DFT results

Task: estimate the HSE06+D3(BJ) result for ErHCl [#166].
Answer: magnetic moment per atom 1.0 μB/atom

Task: estimate the HSE result for the point defect V$_{\mathrm{Ga}}$[0] (next to 1 Au, 6 Ga and 7 Ru) in Ru$_{5}$AuGa$_{6}$ [#71] (24-atom simulation cell).
Answer: mean density of states in a window of roughly ±0.4 eV centred on E$_{F}$ 0.440 states/eV per atom